At the MS-B86bl level, Zr4TiPt (Amm2) (remark: doubtful: it includes the strain energy of another functional's geometry) shows a ΔH_mix relative to Ti5Pt (Cmmm) and Zr5Pt (Cmmm) of 20.80 meV per atom.